Calculations on S on N's site next to Si on Al's site in wurtzite AlN (space group P63mc) (charge +1, spin 1/2, about Cs symmetry, nucleus: N with 1 Si at 1.77 Å and 3 Al at 1.91 to 1.94 Å, 1.77 Å from the atom with the most spin, mean of 2 alike) with DD-PBE0 on HSE06 geometries yield an isotropic ¹⁴N hyperfine coupling a of 36.0 MHz, an axial ¹⁴N hyperfine coupling b (A∥ = a + 2b) of 3.24 MHz, a quadrupole coupling eQVzz/h of ¹⁴N of 0.94 MHz and a net spin on the atom (in its Voronoi cell) of 0.075 electrons.